Compound & Space group & Functional & Remark & Calculated bandgap [eV] & expt. \\
\hline
RaMoO4 & I41/a & DFT-HSE06 & - & 5.64 & - \\
Cs2Mn3Se4 & Ibam & DFT-HSE06 & - & 3.29 & - \\
Tm6WO12 & R-3 & DFT-HSE06 & 4f levels left out & 4.47 & - \\
LiIrF6 & R-3 & DFT-HSE06 & - & 1.89 & - \\
Sr2CuF7 & C2/c & DFT-r2SCAN & - & 0.94 & - \\
Ca3MgAl & Pm-3m & DFT-r2SCAN & - & 0.00 & - \\
RbHgTlTe & F-43m & r2SCAN+rVV10 & - & 1.52 & - \\
Ag3VO4 & Pmn21 & DFT-r2SCAN & - & 1.09 & - \\
C12H24Br8Fe3N24 & P-3 & r2SCAN+rVV10 & - & 0.68 & - \\
ZnSiF6·6H2O & R-3 & r2SCAN+rVV10 & - & 5.76 & - \\
SiO2 (silicon dioxide) & C2/c & DFT-r2SCAN & - & 6.44 & SiO2 (phase not stated): band gap 9.0 eV (indirect) \\
Sr2BiScO6 & R-3 & DFT-HSE06 & - & 3.78 & - \\